[HSE06 hybrid DFT] GaPb2SbO6 (space group R3): theoretical E_gap = 2.42 eV
[r2SCAN meta-GGA] Cu5Na2S5 (space group P-6m2): formation enthalpy = -0.56 eV atom⁻¹
[HSE06 hybrid DFT] Zn3YP3 (space group P6_3/mmc): average volume per atom = 19.6 A^3/atom
[r²SCAN+D3] Hg8Br3Cl (space group Cm): net magnetization = 0.00 μ_B/atom